## PtNi(11-20) slab (R-3m, rhombohedral), 5.3 Å slab
PET-OMat-S (machine-learned potential) results
surface energy: 2.24 J/m2

## BiSbSe3, free-standing 2D crystal
revPBE+D3(BJ) results
ionization energy: 5.65 eV

## Sn2SiGe3 (P3m1, trigonal)
PBE results
lattice constant a: 4.248 Å
lattice constant c: 10.45 Å
density: 4.917 g/cm³
mean distance to the nearest neighbour: 2.576 Å
shortest distance between two atoms other than H: 2.500 Å

## Ge2BiSbTe5 (Cm, monoclinic), neutral Bi monovacancy, 36-atom host supercell, chemical potentials taken from the elemental phases
PBEsol results
defect formation energy: 1.29 eV

## SnMo2WTe8 (Pm, monoclinic), free-standing 2D crystal, 1-layer-thick film
PBE+D3(BJ) results
mean distance to the nearest neighbour: 2.779 Å
height between the outermost atoms: 11.30 Å
lattice constant a: 3.506 Å
lattice constant b: 6.277 Å

## PtPdSe2S2 (P-1), neutral Pd-on-Pt antisite (site 2 of 2), 24-atom cell
rev-vdW-DF2 results
mean outward shift of the defect site's first shell of neighbours: 0.011 Å
largest shift of a host atom: 0.029 Å

## WSSe (P-3m1, trigonal), free-standing 2D crystal, 1-layer-thick film
WC results
hole mass (harmonic mean over directions): 0.471 m_e

## SnGe2O6 (C2)
PBE results
bulk modulus: 29 GPa

## GeSiN2O (Cm, monoclinic), neutral Ge monovacancy, 30 atoms per supercell
r²SCAN results
net spin moment of the cell: 4 μB
largest spin moment on one atom: 0.712 μB

## ordered Ta0.5Nb0.5SeSI2, free-standing 2D crystal
r²SCAN results
ionization energy: 5.28 eV

## ZnLaPO (P4/nmm, tetragonal), Bi-for-Zn substitution, at a (001) biaxial strain of -2.4% (ordered structure's axes), site fraction 1/8
PBE results
computed widest gap near the Fermi level: 0.355 eV
computed gap between filled and empty levels: 0.000 eV
experiment: undoped ZnLaPO (P4/nmm): band gap = 1.5 eV (approximate)

## GeTe, (11-20)-oriented slab, thickness ~13 Å, Cd replacing the outermost Ge atoms
PBE results
mean distance to the nearest neighbour: 2.801 Å
height between the outermost atoms: 11.39 Å
distance from a replaced site to the nearest atom of the rest of the film: 2.795 Å

## ZnSiS3 (Cc, monoclinic)
MACE-MPA-0 (machine-learned potential) results
volume: 21.6 Å³/atom

## PbSe (Cmcm, orthorhombic), free-standing 2D crystal, 1-layer-thick film
rev-vdW-DF2 results
ionization energy: 4.66 eV

## In3P2As (Cm, monoclinic)
PBE+D3(BJ) results
remark: doubtful: it includes the strain energy of another functional's geometry
energy of formation: -0.18 eV/atom

## Zn2MgO3 (P3m1, trigonal), Ga-for-Zn substitution (site 3 of 4), site fraction 1/12
PBE results
substitution energy: -0.09 eV